monoclinic Zr2AlSi2 in C2/c, No. 15 by optB88-vdW (remark: doubtful: it includes the strain energy of another functional's geometry) → formation energy -0.7 eV/atom
tetragonal FeRhPd(110) surface in P4/nmm, No. 129, 7.6 Å thick film by HSE12 → magnetic moment 1.7 μB/atom
tetragonal CaY2As2 in P4/mbm, No. 127 by r2SCAN meta-GGA → volume 25 Å³/atom
tetragonal ScGeNbO6 in P4_2nm, No. 102 by r2SCAN meta-GGA → calculated widest gap near the Fermi level 2.546 eV, calculated gap between filled and empty levels 2.546 eV